First-principles data

At the r²SCAN+D3(BJ) level, a 2D sheet of AuInTe<sub>2</sub> (space group Pccm) (4 monolayers) shows a VBM depth below vacuum of 5.45 eV.